DFT results

According to ωB97X-D3(BJ), the transition state of the gas-phase protolysis TiFI3 + HF → TiF2I2 + HI (singlet path) has a Ti-I distance (breaking bond) of 2.90 angstrom, a Mayer bond order for the Ti-I bond being cleaved of 0.58, a H-F distance (breaking bond) of 1.23 angstrom, a Mayer bond order for the H-F bond being cleaved of 0.34, a bond-forming Ti···F distance of 1.95 angstrom and a Mayer bond order of the developing titanium–fluorine bond of 0.56. At the ωB97X-D3(BJ) level, the first-order saddle point on the gas-phase ligand-exchange pathway from TiH3I + SiH4 to TiH4 + SiH3I (singlet pathway) shows a Ti-I distance (breaking bond) of 2.73 angstrom, a Mayer bond order for the Ti-I bond being cleaved of 0.62, a Si-H distance (breaking bond) of 1.70 angstrom, a Mayer bond order for the Si-H bond being cleaved of 0.43, a bond-forming Ti···H distance of 1.75 angstrom and a Mayer bond order of the developing titanium–hydrogen bond of 0.48. According to ωB97X-D3(BJ), the first-order saddle point on the gas-phase ligand-exchange pathway from HfI4 + TiCl4 to HfClI3 + TiCl3I (spin multiplicity 1, reaction step 2/2) has a Ti–I distance (bond formed in the reaction) of 2.55 angstrom and a Ti–I Mayer BO (bond made in the reaction) of 1.12.